Simulation summary

amorphous InGaZnO4 of low density (5.53 g/cm³), O atom (neighbours Ga at 1.88 Å (which has 4 O), In at 2.12 Å (5 O), In at 2.18 Å (5 O); 2.89 Å from the defect) at an O vacancy (charge +2; the missing O was bonded to 3 In; nearest metals In at 2.3 Å, In at 2.4 Å, In at 3.0 Å, Ga at 3.5 Å and In at 3.6 Å) by HSE06 on r2SCAN geometries (remark: such values missed their lab check; a learned potential made the glass; includes a lasting rearrangement of the glass; the sign means little, as η is near 1) → nuclear quadrupole coupling constant C_Q of ¹⁷O 4.31 MHz, EFG asymmetry parameter η 0.97